Calculated properties

thermal atomic layer deposition of Mo on Mo(110) from MoI4 and O2, with MoI4 dosed first, doses: 10 Pa for 2 s then 100 Pa for 10 s, with 5 s purges; a mean-field microkinetic model on rev-vdW-DF2 (worse than guessing on published processes) (remark: this model missed its lab check; saturation is unsure, as dense layers rebuild the surface; no growth of Mo, with solid MoO2 favoured; that may be false, as this functional puts deposition too far uphill; the outcome rests on a by-product's vapour pressure, which is very unsure); net Mo growth per cycle (400 °C) 0.00 atoms/nm²